First-principles data

G0W0@ωB97X-D3(BJ)//ωB97X-D3(BJ) gives gaseous IrCp(chd) (name: (1,3-cyclohexadiene)(cyclopentadienyl)iridium) (remark: not checked against measurements) a binding energy of occupied level 7, counted from the highest, with levels of like energy grouped of 11.7 eV, a binding energy of occupied level 8, counted from the highest, with levels of like energy grouped of 12.4 eV, a binding energy of occupied level 9, counted from the highest, with levels of like energy grouped of 13.3 eV, a binding energy of occupied level 10, counted from the highest, with levels of like energy grouped of 13.6 eV, a binding energy of occupied level 11, counted from the highest, with levels of like energy grouped of 14.1 eV and a binding energy of occupied level 12, counted from the highest, with levels of like energy grouped of 14.5 eV.